DFT results

Within r²SCAN on r²SCAN+rVV10 geometries, a free-standing (101) slab of tetragonal (P42/nmc) HfO2 with 6 cation layers (indexed on a 3.6 × 3.6 × 5.2 Å cell, bare, doped with 1 Nb for Hf and 1 N for O per 45 Å² cell, dopants in the outermost cation layer) (remark: the same calculation in r2SCAN+rVV10 missed its lab check; the doped film is only metastable; the doped film is only metastable with the dopants in the middle) is found to have a segregation energy from the film's middle (negative if favorable) of -0.325 eV per Nb.